DFT results

compound; space group; method; energy of mixing from CaPt3Al2 and CaPd3Al2 in the P6/mmm structure [meV/atom]
Ca2PdPt5Al4; Cmmm; HSEsol; -4.412